DFT results

PBE0-D3(BJ)/SMD//B3LYP-D4 with no outer waters predicts that the reduction half-reaction of [AsO3(C6H5O2)]²⁻ in aqueous solution, [AsO3(C6H5O2)]²⁻ + 2 H⁺ + 2 e⁻ → [AsO(C6H4O2)(OH)]²⁻ + H2O (ligand, in any protonation state: catecholate) (remark: the same calculation in ωB97M-V/SMD missed its lab check; the method's mean absolute error on like measurements is 0.38 V) has a standard electrode potential vs SHE of 0.25 V. PBE0-D3(BJ)/SMD//B3LYP-D4 with no outer waters gives the aqueous half-reaction [TiOCl2(OH)(H2O)2]⁻ + H⁺ + e⁻ ⇌ [TiCl2(OH)2(H2O)2]⁻ (remark: the same calculation in ωB97M-V/SMD missed its lab check; the method's mean absolute error on like measurements is 0.38 V) a standard electrode potential vs SHE of -0.23 V. ωB97M-V/SMD//B3LYP-D4 with 12 explicit outer waters predicts that [TiF(OH)3(H2O)2](aq) + e⁻ ⇌ [TiF(OH)3(H2O)2]⁻(aq) (remark: the method's mean absolute error on like measurements is 0.19 V) has a standard electrode potential vs SHE of -0.63 V. ωB97M-V/SMD//B3LYP-D4 with 12 explicit outer waters gives the aqueous half-reaction [WOF4(OH)]⁻ + e⁻ ⇌ [WOF4(OH)]²⁻ (remark: the method's mean absolute error on like measurements is 0.19 V) a standard electrode potential vs SHE of -0.15 V.